Simulation summary

Task: estimate the r2SCAN-L result for the Ta-Ni-Rh compound Ta2Ni3Rh [No. 166].
Answer: formation enthalpy -0.3 eV per atom

Task: estimate the vdW-DF3-opt1 result for Bi4Se4I3Cl [No. 8] (remark: doubtful: it includes the strain energy of another functional's geometry).
Answer: formation enthalpy -0.6 eV per atom